Computed values

DFT-HSE06 run on KBa2BiO (P4/mmm), neutral Bi vacancy, 40-atom cell (remark: doubtful) finished: net spin magnetisation per cell = 0.250 μ_B, largest local magnetic moment (spin contribution) = 0.004 μ_B
HSE03 run on Pb₃SnS₄ (C2/m) finished: calculated bandgap energy = 0.41 eV
PBEsol+D3 run on MgCd₂Cl₆, Va_Cl⁰ defect (next to 1 Cd and 2 Mg) in a sheet, 27-atom host supercell, chemical potentials taken from the elemental phases (remark: doubtful: it includes the strain energy of another functional's geometry) finished: defect formation energy = 4.19 eV
DFT-r2SCAN run on V₃Mo₈ (C2/m), Cr_V defect (site 2 of 2), 1-in-9 replacement finished: a-axis lattice constant = 9.812 Å, b = 3.103 Å, c-axis length = 11.15 Å, mean distance between the dopant and its 8 nearest neighbours = 2.665 Å, atomic volume change ΔΩ/Ω0 = -0.289 %
AM05 run on Cs₄RhO₄(010) (C2/m), 6.6-Å-thick slab finished: calculated bandgap energy = 0.57 eV
r²SCAN+D3(BJ)-ATM run on TaIrSi (Pnma), Va_Ir⁰ defect, supercell of 24 atoms finished: average DOS within approximately ±0.4 eV of the Fermi level = 0.361 states/eV per atom
DFT-PBEsol run on Ba₂In₅Al₃ (C222), Sn_Al defect (5-fold site), 1-in-9 replacement finished: average DOS within approximately ±0.4 eV of the Fermi level = 0.319 states/eV per atom
SCAN+rVV10 run on Ta₃Nb₃W₂C₄ (P3m1), Zr_Ta defect (site 2 of 3), 1-in-12 replacement finished: average DOS within approximately ±0.4 eV of the Fermi level = 0.365 states/eV per atom
DFT-PBEsol run on ScAg3As2O8 (C2/m) finished: volume = 13.2 Å³/atom
PBEsol+SOC run on MnPtCuAl(110) (F4̄3m), 4.2-Å-thick slab (remark: doubtful) finished: average DOS within approximately ±0.2 eV of the Fermi level = 0.601 states/eV per atom
PET-MAD-S 1.6 (machine-learned potential) run on FrLiZnPo₂ (I4̄m2) finished: bulk modulus B = 21 GPa
DFT-PBEsol run on Heusler ScPd₂Al(110), 4.5-Å-thick slab finished: average DOS within approximately ±0.2 eV of the Fermi level = 0.608 states/eV per atom